DFT results

## ZrRuMnAl (space group F-43m), +1.6% [001] uniaxial strain
LDA results
density of states within about 0.2 eV of the Fermi level: 1.086 states/eV per atom
mean Fermi velocity: 1.858 10⁵ m/s
spin polarisation near the Fermi level: -83.54 %
largest spin moment on one atom: 1.716 μB
energy relative to the unstrained cell: 2.097 meV/atom
uniaxial stress, positive in tension: 2.950 GPa

## Ti3Nb3Ge2Si (space group P-62m)
r²SCAN results
reflectance at 589 nm: 62.88 %
refractive index at 589 nm: 3.161
extinction coefficient at 589 nm: 4.092
refractive index at 193 nm: 1.934
extinction coefficient at 193 nm: 2.366

## Ga5Sb3N7As (space group P3m1), at the lattice parameters of Ga5Al3N7As
HSE results
calculated band gap: 0.0 eV

## Ca2ScAgS4 (space group P2/m), -1.2% [100] uniaxial strain
HSE results
volume: 21 Å³/atom

## Ni3Al4 (space group R-3m)
MACE-MPA-0 (machine-learned potential) results
volume: 15 Å³/atom

## MgAl2Se4 (space group R-3m)
LDA results
calculated band gap: 1.0 eV

## gamma-SeO2 (space group Pmc21)
r2SCAN+D3(BJ) results
calculated smallest direct gap: 4.214 eV

## wurtzite-stannite Ag2HgGeS4
GGA-PBEsol results
volume: 23 Å³/atom

## MoMnFeAl (space group F-43m)
TM results
calculated band gap: 0.0 eV

## SiCl3 (space group R-3), at 1.5 GPa
LDA results
volume: 23 Å³/atom

## Sc4Ir3 (space group R-3m), +0.5% [11-20] uniaxial strain
r²SCAN results
lattice constant c: 22.04 Å
density: 9.640 g/cm³
mean distance to the nearest neighbour: 2.743 Å
shortest distance from Ir to its first shell of neighbours: 2.733 Å
longest distance from Ir to its first shell of neighbours: 2.796 Å
mean transverse strain: -0.175 %

## Mg3CrO6 (space group R3)
GGA-PBEsol results
remark: doubtful
mean electronic relative permittivity: 8.453
long-wavelength refractive index (mean over directions): 2.907